Simulation summary

We ran DFT-LDA on C11H8BrN3O in P-1, #2 and found that its theoretical smallest direct gap is 2.210 eV. When NaUO4 in R-3m (+1.2% biaxial strain in the (0001) plane) is calculated with OFR2, the density of states within about 0.2 eV of the Fermi level is 0.424 states/eV per atom, the energy relative to the unstrained cell is 3.465 meV/atom and the mean in-plane stress, positive in tension is 3.567 GPa. When the Ti-In compound Ti7In4 in R-3m, #166 (uniaxial strain ε = +1% along [0001]) is calculated with DFT (PBEsol), the mean transverse strain is -0.222 %. When InAlO3 in R3c (-1.5% biaxial strain in the (0001) plane, other dimensions held) is calculated with r2SCAN meta-GGA, the hole mass (harmonic mean over directions) is 2.319 m_e, the energy relative to the unstrained cell is 8.344 meV/atom and the mean in-plane stress, positive in tension is -9.053 GPa.